Simulation summary

At the r2SCAN+rVV10 level, RbZr2OTe2 [No. 164] shows a bulk modulus of 63 GPa.